First-principles data

| Compound | Space group | Theory | DD-r2SCANH minimum direct gap minus fundamental gap [eV] |
|---|---|---|---|
| tetragonal Al1 Fe1 Ga2 | P-42_1m, No. 113 | DD-r2SCANH with spin-orbit coupling | 0.34 |
| Cs2GeCl2F2 | Fmm2 | DD-r2SCANH with spin-orbit coupling | 0.07 |
| orthorhombic As2 Cd3 Ga2 S1 Se2 | Pmn2_1, No. 31 | DD-r2SCANH with spin-orbit coupling | 0.00 |
| cubic I4 Li2 Zn1 | Fd-3m, No. 227 | DD-r2SCANH with spin-orbit coupling | 0.00 |
| ThZrSe6 | Pm | DD-r2SCANH with spin-orbit coupling | 0.14 |
| cubic Li1 Rh1 Sn1 Zr1 | F-43m, No. 216 | DD-r2SCANH with spin-orbit coupling | 0.53 |
| tetragonal Al1 F1 S1 | I-4m2, No. 119 | DD-r2SCANH | 0.33 |
| trigonal I3 In1 Zr1 | P-31m, No. 162 | DD-r2SCANH with spin-orbit coupling | 0.05 |